Computed values

compound & space group & case & theory & density of states N(E) averaged over approximately E$_F$ ± 0.4 eV [states/eV per atom] \\
\hline
Ta$_4$WTiC$_6$ & P3m1 & Hf$_{\mathrm{Ta}}$ defect (site 2 of 4), 1 in 16 & r2SCAN & 0.299 \\